Computed values

[LAK on r2SCAN geometries] amorphous mixed oxide of indium, gallium and zinc in the atomic proportions 4:2:3, H atom (neighbours Ga at 1.56 Å (which has 2 O); nearest O at 2.44 and 2.53 Å) at an O vacancy holding two H (charge 0; as two H on metals; the missing O was bonded to 1 In, 1 Ga and 2 Zn; nearest metals Ga at 1.6 Å, Zn at 1.9 Å, In at 2.5 Å, Zn at 2.7 Å and Zn at 3.4 Å) (remark: such values missed their lab check, which had only other elements; a learned potential made the glass): quadrupole coupling C_Q of ²H = 0.081 MHz, field-gradient asymmetry η = 0.09
[ωB97M-V/SMD//B3LYP-D4] aqueous cleavage of the Si-O bond of SiF-O at a corner of the prism Si6O9, on the edge between its two triangles, whose other corners bear H (a cluster model of SiO2) by water (helped by H3PO4), 3 extra explicit H2O, [etchant] = 1 M, associative pathway (remark: this method missed its lab check): electronic energy of the reactant complex relative to the separated reactants = -27.2 kJ/mol, electronic energy of the first transition state relative to the separated reactants (Si-O forms) = -10.5 kJ/mol, electronic energy of the first intermediate relative to the separated reactants (adduct) = -15.6 kJ/mol, electronic energy of the second transition state relative to the separated reactants (H transfer) = -12.5 kJ/mol, electronic energy of the second intermediate relative to the separated reactants (adduct) = -19.3 kJ/mol, electronic energy of the third transition state relative to the separated reactants (Si-O breaks and 2 H transfers) = 19.1 kJ/mol
[RPBE on r2SCAN geometries] HfB2 (P6/mmm), dissolved Mo, rich limits set by the pure elements or spontaneous vacancies, ignoring other compounds (remark: not checked against measurements; may not be converged with the cell's size; this route is in doubt): equilibrium activation energy of diffusion as an interstitial, from its most stable site (Hf-rich) = 12.32 eV, equilibrium activation energy of diffusion as an interstitial, from its most stable site (B-rich) = 15.26 eV
[DFT-PBEsol] α-cristobalite SiO2(101) slab bearing 4.9 single silanols (≡Si-OH) per square nanometer of surface, band of the antisymmetric C-H stretch of CH3 bonded to C (2 modes per cell) at the reacting site after the step O-MoCl4* + AlEt3 → O-MoEtCl3* + AlEt2Cl (earlier: MoCl5 binds at O-H and loses Cl as HCl), 1.6 nm² surface cell (remark: such values missed their lab check in r2SCAN+rVV10; another conformer than in r2SCAN+rVV10; the product may have lower forms): harmonic wavenumber (intensity-weighted mean) = 3013 cm-1
[DFT-r2SCAN] oxygen interstitial in low-density a-InGaZnO4 with a density of 4.75 g cm⁻³, charge -2, as an oxide ion, with O bonded to Ga at 1.93 Å, Zn at 1.99 Å, Zn at 2.14 Å, In at 2.26 Å (remark: a learned potential made the glass): highest harmonic wavenumber of the defect's atoms, with the host held = 522 cm-1, Bader charge of that O = -1.30 e
[HSE06 ΔSCF on r2SCAN geometries] amorphous GaZnO_x (Ga/Zn = 1/5), O atom (neighbours Zn at 1.96 Å (which has 4 O), Zn at 1.97 Å (3 O), Zn at 2.05 Å (4 O), Zn at 2.09 Å (4 O); 2.95 Å from the defect) at an O vacancy (charge 0; the missing O was bonded to 2 Ga and 1 Zn; nearest metals Ga at 1.6 Å, Ga at 1.8 Å, Zn at 2.5 Å, Zn at 3.0 Å and Zn at 3.4 Å) (remark: not checked against measurements; a learned potential made the glass): core-level O 1s binding-energy shift (relative to its element's mean in the defect-free film) = 0.17 eV
[DFT-HSE06] elemental silicon-I, Au substitutional adjacent to interstitial Na, charge -1, spin 1/2, about C1 symmetry, nucleus: Na with 9 Si at 2.52 to 2.78 Å and 1 Au at 2.57 Å, part of the defect, 2.77 Å from the atom with the most spin (remark: the isotropic part lacks core polarization): isotropic ²³Na hyperfine coupling a = -2.99 MHz, axial ²³Na hyperfine coupling b (A∥ = a + 2b) = 1.53 MHz
[LC-ωPBE-D3(BJ)/SMD//B3LYP-D4] the aqueous cleavage of the Sc-O bond of Sc(OH)F(H2O)-OSc(OH)2(H2O) (a cluster model of Sc2O3) by H2O2 (keeping its O-O bond), 3 further explicit waters, etchant at 1 mol/L, a path on which the metal first binds the new group (remark: this method missed its lab check; in ωB97M-V/SMD it lies below a neighboring minimum, so is no barrier from that side; includes the metal's uptake of water; the metal may hold too few waters; forms with a further bridge, which can be much lower, were left out): Gibbs energy of the second transition state relative to the separated reactants (H transfer, 25 °C) = -79.8 kJ/mol
[ωB97M-V/SMD//B3LYP-D4] the aqueous cleavage of the Si-N bond of Si(NH2)3-N(SiH3)2 (a cluster model of silicon nitride) by H3PO4 with H3O⁺, 3 further explicit waters, etchant at 1 mol/L, its parts already together, associative path (remark: this method missed its lab check): Gibbs energy of the fifth transition state relative to the separated reactants (3 H transfers, 25 °C) = -75.8 kJ/mol
[HSE06 (partly with r2SCAN force constants) + T-matrix and Boltzmann transport] monoclinic ZrO2 (P21/c), N on O's site, threefold O site, charge -1, no free-carrier scattering, 1e20 defects/cm³ (remark: the same calculation in r2SCAN missed its lab check on dopants that give free carriers; the defect's scattering is probably a little low; the host's anharmonic force constants fit less well than usual): mean phonon-defect scattering rate from the force-constant change alone (1.5 THz) = 0.13 ns⁻¹, mean phonon-defect scattering rate from the force-constant change alone (2 THz) = 0.42 ns⁻¹
[r2SCAN + one-dimensional multiphonon theory with HSE06 coupling] A-lanthanum(III) oxide, Sb-for-La substitution, net spin moment: 1 μB for charge -1, 0 μB for charge -2, metastable defect configuration for charge -2 (remark: one charge is never the lowest (negative U); such values missed their lab check badly, and real capture can be far faster): direct multiphonon capture cross-section at 300 K (electron capture at charge -1) = 5.1e-17 cm²
[r2SCAN ΔSCF on r2SCAN+rVV10 geometries] bare (111) slab of bixbyite-phase In2O3, Cl atom (in Cl4Ta; bonded to Ta, and to In of the surface; Cl-Ta 2.55 Å, Cl-surface In 2.51 Å) of reacted TaCl5 (split into Cl4Ta (on In and O) and Cl (on In)), adsorbed at an areal density of 0.56/nm² (remark: not checked against measurements; other products may be lower): core-level Cl 2p3/2 binding-energy shift (relative to Cl bonded to Ta in gaseous TaCl5, a mean over 5 such atoms) = -1.88 eV, initial-state part of the Cl 2p3/2 shift (relative to Cl bonded to Ta in gaseous TaCl5, a mean over 5 such atoms) = -0.73 eV, final-state (screening) part of the Cl 2p3/2 shift (relative to Cl bonded to Ta in gaseous TaCl5, a mean over 5 such atoms) = -1.15 eV